Computed values

Q: What does DFT-r2SCAN give for Cu2HgSnTe3Se in Cm?
A: The modulus of rigidity (G) is 21 GPa and the Young's modulus (Y) is 54 GPa.

Task: estimate the DFT-r2SCAN result for Ba4In2O in I41/amd.
Answer: modulus of rigidity (G) 18 GPa and Young's modulus (Y) 45 GPa

Task: estimate the r²SCAN+rVV10 result for Hg2BeTe3 in Cc.
Answer: modulus of rigidity (G) 20 GPa and Young's modulus (Y) 52 GPa

Q: What does DFT-r2SCAN give for Rh7Pd in Fm-3m?
A: The modulus of rigidity (G) is 138 GPa and the Young's modulus (Y) is 354 GPa.